## KCN(001) slab [Pmmn], slab thickness = 15.8 Å
HSE06 results
average nearest-neighbor distance: 1.715 Å
film thickness measured between the outermost atomic centers: 14.14 Å
closest atom–atom distance: 1.166 Å

## Co2PtNi4 [Imm2]
GGA-PBEsol results
electronic DOS in a window of about ±0.2 eV centered on the Fermi energy: 1.161 states/eV per atom
spin polarisation in the vicinity of the Fermi level: -70.31 %
maximum spin magnetic moment on a single atom: 1.791 μ_B

## Pt2Pd2Sn(001) slab [C2/m], slab thickness = 13.3 Å
GGA-PBEsol results
electronic DOS in a window of about ±0.2 eV centered on the Fermi energy: 0.756 states/eV per atom

## Zr2In(100) slab [C2/m], slab thickness = 11.5 Å
v2-sregTM results
electronic DOS in a window of about ±0.2 eV centered on the Fermi energy: 0.930 states/eV per atom

## Fe3Ni4Ga [Fmmm]
MACE-MPA-0 (machine-learned potential) results
volume: 11.7 Å³/atom

## Hf4Zr3Ti [Pmn21], (010) surface, 12.6 Å film
GGA-PBEsol results
computed band gap: 0.00 eV

## TbNiSb2(100) slab [P4/nmm], slab thickness = 4.3 Å
PBEsol+DMFT results
max. long-lived d moment (PM state): 0.081 μ_B
instantaneous d-shell moment (maximum over sites): 0.976 μ_B
mass enhancement m*/m: 1.145

## ordered Cd0.75Zn0.25Se0.5Te0.5 [Pm], chlorine on the selenium site (next to 3 Cd and 1 Zn), 1/8 substitution
LDA results
remark: doubtful: it includes the strain energy of another functional's geometry
ΔE_sub: 0.47 eV

## ZrSnTe4 [Cmc21]
PET-MAD-S 1.6+D3(BJ) (machine-learned potential) results
bulk modulus B0: 23 GPa

## SnPb3Se4 [C2/m]
GFN1-xTB (tight binding) results
volume: 27.5 Å³/atom

## normal spinel MgAl2O4, titanium on the aluminum site, 1/16 substitution
GGA-PBEsol results
total magnetic moment per cell: 1 μ_B
maximum spin magnetic moment on a single atom: 0.744 μ_B

## Mo3Ir2Cu3 [R32], neutral copper monovacancy, 32-atom supercell
HSE06 results
electronic DOS in a window of about ±0.4 eV centered on the Fermi energy: 0.501 states/eV per atom

## CaRuNiSi2(100) slab [I-4m2], slab thickness = 7.9 Å
HSE06 results
computed band gap: 0.00 eV

## Cu4Mg2TiSnS2Te6 [Cm]
GAM results
hole effective mass mh* harmonically averaged over directions: 0.538 m_0

## Y2Co2Zn [Immm]
HISS results
electronic DOS in a window of about ±0.2 eV centered on the Fermi energy: 0.365 states/eV per atom

## Ca2Ni3AlSi4 [P-4m2], thallium on the aluminum site, 1/4 substitution
HSE06 results
remark: doubtful: it includes the strain energy of another functional's geometry
ΔE_sub: 1.77 eV

## ordered Hg0.5Zn0.5S0.5Te0.5 [P2]
rVV10 results
formation energy: -0.27 eV per atom

## Ca2LaZn3 [P4/mmm]
PET-MAD-S 1.6 (machine-learned potential) results
remark: without LO-TO splitting
maximum zone-center phonon frequency (no LO-TO splitting): 172 cm⁻¹

## CoNiZnGe [F-43m], neutral zinc monovacancy, 32-atom supercell
r2SCAN+rVV10 results
remark: doubtful
total magnetic moment per cell: 10.43 μ_B

## Co3Cu2 [R-3m]
GGA-PBEsol results
magnetic moment: 0.95 μB per atom

## GaB3N2P2 [Cm], silicon on the gallium site (3-fold site), 1/4 substitution
LDA results
electronic DOS in a window of about ±0.4 eV centered on the Fermi energy: 0.132 states/eV per atom

## Pd2AsTe [P-6m2], (11-20) surface, 6.0 Å film
GGA-PBEsol results
WF: 4.85 eV

## K2Pd3Te4 [Fmmm]
GGA-PBEsol results
remark: without LO-TO splitting
maximum zone-center phonon frequency (no LO-TO splitting): 220 cm⁻¹

## SrSnO3 [Cmcm], Bi substituting for Sn, 1 in 6
DD-r2SCANH results
remark: doubtful
computed widest gap in the density of states around EF: 1.435 eV
experiment: undoped SrSnO3 (perovskite, Pnma): optical gap 4.06 eV